First-principles data

r2SCAN+rVV10 gives an isolated GaN(0001) slab of 3 cation planes built from the P6_3mc wurtzite phase (2×2 surface unit cell (35 Å²) with 3 each of OH⁻ and H⁺ adsorbed on the positive and negative sides, respectively) (remark: not checked against measurements) a tensile surface stress along the 6.37 Å in-plane lattice vector (compression negative) of 1.84 N/m, a τ⊥ (surface stress normal to the 6.37 Å cell edge, tension positive) of 1.32 N/m and an unsigned shear surface stress along the cell's 6.37 Å side of 0.01 N/m.